We ran LAK on r²SCAN geometries on an In atom (bonded to 5 O at 2.09 to 2.20 Å) in amorphous In-Ga-O with In:Ga = 1:2 (defect-free, quenched sample 7) (remark: such values missed their lab check, which had only other elements; a learned potential made the glass) and found that its ¹¹⁵In nuclear quadrupole coupling constant (C_Q) is -54 MHz.

We ran r2SCAN meta-GGA on an In atom (bonded to 5 O; 3.69 Å from the defect) at an O vacancy (charge +2; the missing O was bonded to 1 In and 2 Ga; nearest metals Ga at 2.1 Å, Ga at 2.2 Å, In at 2.8 Å, In at 3.4 Å and In at 3.5 Å) in amorphous multicomponent oxide with In, Ga and Zn cations in a mole ratio of 3:1:1 (remark: such values missed their lab check, which had only other elements; a learned potential made the glass) and found that its ¹¹⁵In nuclear quadrupole coupling constant (C_Q) is -164 MHz and its electric field gradient asymmetry parameter is 0.74.

We ran LAK on r²SCAN geometries on an In atom (bonded to 5 O; to 6 O without the defect; 2.46 Å from the defect) at an O vacancy holding one H (charge +1; as H on metal; the missing O was bonded to 4 In; nearest metals In at 2.0 Å, In at 2.3 Å, In at 2.5 Å, In at 2.9 Å and Zn at 3.4 Å) in amorphous In-Zn-O with In:Zn = 5:1 (remark: such values missed their lab check, which had only other elements; a learned potential made the glass) and found that its ¹¹⁵In nuclear quadrupole coupling constant (C_Q) is -252 MHz.

We ran r2SCAN meta-GGA on an In atom (bonded to 6 O; 3.70 Å from the defect) at interstitial H (charge +1; as a hydroxyl; nearest metals Ga at 2.5 Å, In at 2.7 Å, In at 2.9 Å, Zn at 3.1 Å and Ga at 3.1 Å) in amorphous multicomponent oxide with In, Ga and Zn cations in a mole ratio of 2:3:1 (remark: such values missed their lab check, which had only other elements; a learned potential made the glass) and found that its ¹¹⁵In nuclear quadrupole coupling constant (C_Q) is -138 MHz and its electric field gradient asymmetry parameter is 0.56.

We ran HSE06 on r²SCAN geometries on an In atom (bonded to 5 O; 3.55 Å from the defect) at interstitial H (charge +1; as a hydroxyl; nearest metals Ga at 2.5 Å, In at 2.6 Å, In at 2.8 Å, In at 3.1 Å and In at 3.3 Å) in amorphous In-Ga-Zn oxide (In:Ga:Zn = 3:2:1) (remark: such values missed their lab check, which had only other elements; a learned potential made the glass) and found that its ¹¹⁵In nuclear quadrupole coupling constant (C_Q) is -271 MHz.

We ran LAK on r²SCAN geometries on an In atom (bonded to 5 O at 2.02 to 2.21 Å) in amorphous In-Zn oxide (In:Zn = 2:1) (defect-free, quenched sample 6) (remark: such values missed their lab check, which had only other elements; a learned potential made the glass) and found that its ¹¹⁵In nuclear quadrupole coupling constant (C_Q) is 166 MHz.

When an In atom (bonded to 6 O; 2.52 Å from the defect) at interstitial H (charge +1; as a hydroxyl; nearest metals Zn at 2.4 Å, Zn at 2.5 Å, In at 2.5 Å, Ga at 2.7 Å and In at 2.7 Å) in amorphous In-Ga-Zn oxide (In:Ga:Zn = 2:1:3) is calculated with HSE06 on r²SCAN geometries (remark: such values missed their lab check, which had only other elements; a learned potential made the glass; includes a lasting rearrangement of the glass), the ¹¹⁵In nuclear quadrupole coupling constant (C_Q) is 79 MHz.

When an In atom (bonded to 5 O; 3.28 Å from the defect) at interstitial H (charge +1; as a hydroxyl; nearest metals Zn at 2.4 Å, Zn at 2.5 Å, Zn at 2.6 Å, In at 2.7 Å and Zn at 3.0 Å) in amorphous In-Zn-O with In:Zn = 1:2 is calculated with LAK on r²SCAN geometries (remark: such values missed their lab check, which had only other elements; a learned potential made the glass; the sign means little, as η is near 1), the ¹¹⁵In nuclear quadrupole coupling constant (C_Q) is -162 MHz.